First-principles data

Pb4S2TeSe (Fmm2) by revPBE (remark: doubtful: it includes the strain energy of another functional's geometry) => energy of mixing from Pb2STe and Pb2SSe in the Pmm2 structure 6.275 meV/atom